Ti5BSb3 (P63/mcm) | DFT-r2SCAN | colour parameter L*: 75 | colour parameter a*: 4 | b*: 2 | CIELAB chroma: 4
SrSeBr (Cmce) | r²SCAN+rVV10 | colour parameter L*: 66 | colour parameter a*: -1 | b*: 3 | CIELAB chroma: 3
YNi4ZnSn2 (R-3m) | DFT-r2SCAN | colour parameter L*: 78 | colour parameter a*: -1 | b*: 15 | CIELAB chroma: 15
Y4Ni4Ga (C2/m) | DFT-r2SCAN | colour parameter L*: 79 | colour parameter a*: 0.00 | b*: 2 | CIELAB chroma: 2
MgMnPt2 (I4/mmm) | DFT-r2SCAN | colour parameter L*: 81 | colour parameter a*: 3 | b*: -2 | CIELAB chroma: 3
WPd12In3 (P4/mmm) | DFT-r2SCAN | colour parameter L*: 83 | colour parameter a*: 3 | b*: 1 | CIELAB chroma: 3
YScAl2 (P4/mmm) | DFT-r2SCAN | colour parameter L*: 82 | colour parameter a*: -2 | b*: 4 | CIELAB chroma: 5
Hf3Rh2Pd (P4/mmm) | DFT-r2SCAN | colour parameter L*: 74 | colour parameter a*: 3 | b*: 26 | CIELAB chroma: 26
YbBe2Si2 (P4/nmm) | DFT-r2SCAN | colour parameter L*: 76 | colour parameter a*: 3 | b*: 5 | CIELAB chroma: 6
Ti3InO (Pm-3m) | DFT-r2SCAN | colour parameter L*: 79 | colour parameter a*: -1 | b*: -2 | CIELAB chroma: 2
ordered Fe3Ge0.5Si0.5 (P4/mmm) | DFT-r2SCAN | colour parameter L*: 78 | colour parameter a*: 0.00 | b*: 2 | CIELAB chroma: 2
PdPt5Zn2 (Pbam) | DFT-r2SCAN | colour parameter L*: 85 | colour parameter a*: -4 | b*: 5 | CIELAB chroma: 7